1. Cs6O2ClBr (Cmmm): HSE06 calculated band-gap energy 1.83 eV